Calculated properties

Formula  Case  Method  Remark  Quadrupole interaction constant C_Q of the ⁷¹Ga nucleus [MHz]
a-InGaZnO₄  Ga atom (bonded to 5 O at 1.86 to 2.24 Å), pristine, quenched model 6  r2SCAN with semicore states  such values missed their lab check; a learned potential made the glass  -24.0